Simulation summary

a crystal of Cu₂O grown at anion share 1 and a temperature of 1100 °C, with lithium doping of 10^15 per cm³ was studied in VASP (PBEsol with hybrid band edges), where its acceptor level above the valence band maximum equals 0.145 eV, its log10 of the number of compensating elementary charges per cm³ equals 19.83, its common logarithm of the solubility per cubic centimeter equals 21.17 and its dopant supersaturation equals -1.68 eV.